First-principles data

LaRhSi2 (R-3m) by DFT-r2SCAN → formation energy -0.97 eV/atom
Ag2CdPbO4 (I-42m) by DFT (LDA) → formation energy -0.67 eV/atom
Sn3S3Se2Te (R3) by PET-OMAD-S+D3(BJ) (machine-learned potential) (remark: doubtful: it relaxed to a cell whose proportions differ from the given one's by over 8%) → formation energy -0.41 eV/atom
Cd2Hg2Se3Te (Pm) by DFT-PBEsol → formation energy -0.35 eV/atom
ZrNb2WS8 (P3m1) by HSE06+D3(BJ) → formation energy -1.24 eV/atom
CaLaPd6Au4 (Immm) by DFT-HSE06 → formation energy -0.62 eV/atom
Zr2TaNb5S12 (P1) by DFT-PBEsol → formation energy -1.19 eV/atom
Sc2Se2Te (Immm) by LAK → formation energy -1.64 eV/atom
Hf4CN3 (P4/mmm) by DFT-PBEsol → formation energy -1.69 eV/atom
ZrCo5 (F-43m) by DFT-HSE06 → formation energy -0.20 eV/atom
Al4In3Ga (P4/mmm) by optB86b-vdW (remark: doubtful: it includes the strain energy of another functional's geometry) → formation energy 0.14 eV/atom
MgRhAl (P-62m) by optB88-vdW (remark: doubtful: it includes the strain energy of another functional's geometry) → formation energy -0.59 eV/atom
TiSi (P4/mmm) by OFR2 → formation energy 0.07 eV/atom; vs experiment: TiSi (orthorhombic, Pnma): formation enthalpy -39.2 kcal/mol
Hf2NbMo3 (R-3m) by OFR2 → formation energy -0.14 eV/atom
NbGeAs (I4mm) by optB88-vdW → formation energy -0.25 eV/atom
K2CuBi (Cmcm) by PET-MAD-S 1.6 (machine-learned potential) → formation energy -0.33 eV/atom
YInSTe (R3m) by optPBE-vdW → formation energy -1.31 eV/atom
CsBaN3O6 (R3) by MACE-MPA-0 (machine-learned potential) → formation energy -1.19 eV/atom
Fr2K3Cl5 (C2/m) by DFT-HSE06 → formation energy -2.03 eV/atom
TaW2VP4 (C2) by revTPSS (remark: doubtful: it includes the strain energy of another functional's geometry) → formation energy -0.69 eV/atom
Ge7Si (P-43m) by DFT-HSE06 (remark: doubtful: it includes the strain energy of another functional's geometry) → formation energy 0.01 eV/atom
FeIr3 (I4/mmm) by SevenNet-l3i5 (machine-learned potential) → formation energy -0.02 eV/atom
Mg2Ge2PSb3 (C2) by DFT-PBEsol → formation energy -0.09 eV/atom
Mo4V2C3 (P31m) by SCAN → formation energy -0.26 eV/atom